TlHCl2 [No. 11], two-dimensional (2D) nanosheet, 1 layer | HSE06 | ionization energy: 7.37 eV
Rb2PdO2 [No. 36], (010) surface plane, 5.6 Å film | HSE06 | ionization energy: 1.84 eV
Cs3ReO4 [No. 121], (100) surface plane, 13.4 Å film | r2SCAN | ionization energy: 2.93 eV
Cu2HfSe2Te [No. 12], (110) surface plane, 3.8 Å film | r2SCAN+rVV10 | ionization energy: 5.58 eV
Ge3N4, (0001) slab, about 8 Å thick, with As for the outermost N | HSEsol | ionization energy: 6.41 eV
Sc4N2Se3 [No. 12], (010) surface plane, 5.5 Å film | HSE06 | ionization energy: 4.70 eV
Cd3Hg2Se5 [No. 160], (11-20) surface plane, 4.3 Å film | HSE06 | ionization energy: 6.06 eV
Li4SrAs2 [No. 166], (11-20) surface plane, 10.9 Å film | r2SCAN | ionization energy: 4.00 eV